DFT results

With DFT-r2SCAN, we obtain for the B1 TiC (001)–FCC Ir (111) contact (bottom-up sequence, lattice matching 11:16 (surface cells), largest strain 1%, in-plane rotation of close-packed rows 4° per successive crystal) (remark: an idealized interface) a net Bader charge per area of the lower TiC of 1.4 e/nm² and a net Bader charge per area of the upper Ir of -1.4 e/nm².